Calculated properties

Formula	Symmetry	Theory	Arithmetic mean of the Voigt and Reuss shear moduli [GPa]	Young's modulus (Voigt–Reuss–Hill average) [GPa]	C11 [GPa]	C12 [GPa]	C13 [GPa]	C33 [GPa]
cadmium oxide	No. 186	SevenNet-l3i5 (machine-learned potential)	20.00	56.25	129.6	93.14	79.26	137.3